Simulation summary

[DD-PBE0 on HSE06 geometries] zinc-blende GaP [F-43m], Cu on Ga's site, charge -1, spin 1/2, about C1 symmetry: net spin on all the Cu atoms = 0.25 electrons, net spin on all the Ga atoms = 0.10 electrons, net spin on all the P atoms = 0.65 electrons